First-principles data

infinite-layer SrCuO2 in P4/mmm, Re substituting for Sr, 1 in 8
functional: DFT-r2SCAN
density of states within about 0.4 eV of the Fermi level: 0.170 states/eV per atom
spin polarisation near the Fermi level: -16.33 %

La2Ir4CuSi3 in P-4m2
functional: DFT-r2SCAN
density of states within about 0.4 eV of the Fermi level: 0.483 states/eV per atom

tetragonal Hf3Si2 in P4/mbm, tetragonal, neutral Hf vacancy (6-fold site), 30-atom simulation cell, Hf-rich chemical potentials
functional: optB88-vdW
remark: doubtful: it includes the strain energy of another functional's geometry
formation energy: 3.81 eV

tetragonal Rb2CrF5 in P4/mmm, tetragonal
functional: DFT-HSE06
calculated widest gap near the Fermi level: 5.139 eV
calculated gap between filled and empty levels: 5.139 eV
largest spin moment on one atom: 2.561 μB

orthorhombic Sc3Hf4Zr4 in Immm, orthorhombic, (110) surface plane, slab thickness = 7.7 Å
functional: DFT-r2SCAN
surface energy: 1.62 J/m²

Y3NiIn5, (10-10)-cut slab, slab thickness of about 13 Å, indexed in the ordered cell, In atoms nearest the surface replaced with Tl
functional: DFT-HSE06
remark: doubtful
work function: 3.66 eV

orthorhombic Ga4NPAs2 in Pmm2, orthorhombic, Si on the P site, 1 in every 4 substituted
functional: DFT-HSE06
density of states within about 0.4 eV of the Fermi level: 0.122 states/eV per atom

rhombohedral Sc4PdCu2Ga in R-3m, rhombohedral, (10-10) surface plane, slab thickness = 6.6 Å
functional: HISS
density of states within about 0.2 eV of the Fermi level: 0.466 states/eV per atom

tetragonal BaPd2GeAs in I4/mmm, tetragonal, neutral Pd vacancy (5-fold site), 30-atom cell, chemical potentials of the pure elements
functional: SevenNet-0 (machine-learned potential)
formation energy: 1.23 eV

Y5Sc3As8 in R-3m, neutral Sc-on-Y antisite (site 2 of 3), 32-atom cell
functional: MN12-SX
calculated gap between filled and empty levels: 0.192 eV

Sc4Co3Ga in P4/mmm, Pb substituting for Ga, 1 in 4
functional: PET-OMat-S (machine-learned potential)
substitution energy: 0.93 eV

Hg2Al3GaSe4Te4 in C2
functional: DFT-HSE06
mean distance from Ga to its 4 nearest neighbours: 2.534 Å
mean distance from Al to its 4 nearest neighbours: 2.515 Å